First-principles data

## ScInAlN3 (space group No. 156), uniaxially strained by +2.4% along [0001]
WC results
computed band gap: 0.85 eV

## In3Ga4BAs8 (space group No. 156)
hybrid DFT (HSE06) results
computed band gap: 0.00 eV

## Cu7Au (space group No. 187)
BLYP results
computed band gap: 0.00 eV

## Pt7Co (space group No. 139), lattice parameters set to Rh7Co values
hybrid DFT (HSE06) results
computed band gap: 0.00 eV

## C14H22CuN4 (space group No. 2), pressurized to 1 GPa
M06-SX results
computed band gap: 3.91 eV

## Hf5C4P (space group No. 71)
hybrid DFT (HSE06) results
computed band gap: 0.00 eV

## Ti8Al4CN3 (space group No. 164)
DFT (LDA) results
computed band gap: 0.00 eV

## W2CoPt4Cu (space group P4/mmm)
DFT (r2SCAN) results
computed band gap: 0.00 eV